First-principles data

wurtzite GaN, Co_Ga center, charge -1, spin 3/2, about C3v symmetry, nucleus: Ga with 4 N at 1.94 to 1.95 Å, 5.17 Å from the atom with the most spin
functional: r2SCAN on HSE06 geometries
remark: the isotropic part lacks core polarization; in a test radical the isotropic part was over 25% off the all-electron value
⁶⁹Ga isotropic hyperfine coupling: 1.18 MHz
axial hyperfine coupling constant b of ⁶⁹Ga (with A∥ = a + 2b): 0.21 MHz

ZnGaInO4 (P2/m), Li_Zn center, Ga and Zn ordered in rows, charge 0, spin 1/2, about C1 symmetry, nucleus: Ga with 4 O at 1.84 to 1.87 Å, 2.66 Å from the atom with the most spin
functional: DD-PBE0 on HSE06 geometries
remark: the isotropic part lacks core polarization
⁶⁹Ga isotropic hyperfine coupling: -31.9 MHz
axial hyperfine coupling constant b of ⁶⁹Ga (with A∥ = a + 2b): -0.33 MHz

beta-Ga2O3 (C2/m), C on O's site next to C on O's site, charge -1, spin 1/2, on the O site with 3 Ga at a mean 1.87 Å and the O site with 3 Ga at a mean 1.87 Å, about C2h symmetry, nucleus: Ga with 5 O at 1.96 to 2.25 Å and 1 C at 1.99 Å, 1.99 Å from the atom with the most spin, mean of 2 alike
functional: HSE06 hybrid DFT
remark: the isotropic part lacks core polarization
⁶⁹Ga isotropic hyperfine coupling: -87.7 MHz
axial hyperfine coupling constant b of ⁶⁹Ga (with A∥ = a + 2b): 1.60 MHz